1. reconstructed β-Si3N4(0001) without any termination, one impact of a neutral 75 eV Ar atom, along the surface normal, targeted 0.1 Å off the highest Si atom, path 0.10 Å from Si (0.6 Å below the top) and 1.66 Å from N (at the top), 0 K slab, depth zero at the host's highest atom, positive downward: r2SCAN molecular dynamics (remark: one trajectory, not a mean) slab kinetic energy at 34.6 fs 40.99 eV, slab kinetic energy at 61 fs 16.27 eV, slab kinetic energy at 84.7 fs 12.18 eV, slab kinetic energy at 108.2 fs 14.99 eV, slab kinetic energy at 130.5 fs 14.39 eV, slab kinetic energy at 171.8 fs 14.73 eV
2. a-SiO2 with 2.1 OSi(CH3)3 and 2.1 OH per nm², one impact of a neutral 25 eV Ar atom, θ_i = 0°, aimed at a spot 0.1 Å from the highest-lying Si atom, trajectory line 1.55 Å from H lying 1.8 Å above the top and 1.67 Å from H lying 1.9 Å above the top, T = 0 K, depth counted down from the host's highest atom, negative above it: r2SCAN molecular dynamics (remark: the total energy wasn't well conserved; one trajectory, not a mean; a learned potential made the glass) slab kinetic energy at 49.1 fs 12.65 eV, slab kinetic energy at 72.6 fs 11.57 eV, slab kinetic energy at 94.1 fs 11.92 eV, slab kinetic energy at 115.6 fs 9.77 eV, slab kinetic energy at 156.4 fs 7.95 eV, slab kinetic energy at 400.2 fs 5.75 eV
3. WSe2 (monolayer), one impact of a neutral 25 eV Kr atom, perpendicular impact aimed 0.51 Å off the topmost Se and 1.48 Å off W 1.7 Å under the top, slab held at 0 K, depths counted downward from the highest host atom, negative above it: r2SCAN molecular dynamics (remark: one trajectory, not a mean) slab kinetic energy at 1.3 fs 0.00 eV, slab kinetic energy at 9.8 fs 0.00 eV, slab kinetic energy at 18.5 fs 0.01 eV, slab kinetic energy at 27.4 fs 0.30 eV, slab kinetic energy at 38.8 fs 6.09 eV, slab kinetic energy at 41.7 fs 8.75 eV
4. clean W(110), one impact of a neutral 50 eV Ar atom, approach at 75° from perpendicular, extrapolated incoming path passing two first-layer W atoms at 1.79 and 1.24 Å, target temperature 0 K, depth increasing inward from the highest host atom: r2SCAN molecular dynamics (remark: one trajectory, not a mean) slab kinetic energy at 207.4 fs 0.26 eV